Task: estimate the RPBE result for an ordered alloy with Cu on 1 of 16 W sites in W in Im-3m (neutral W15Cu cell of symmetry Pm-3m, in tension along [100], other stresses relaxed) (remark: not checked against measurements; earlier instabilities weren't tested).
Answer: ideal tensile strength (first maximum of the true stress) 21.5 GPa, ε_eng at peak tensile stress 12.5 % and relative change in ideal tensile strength (ITS) compared with the undoped material -21.4 %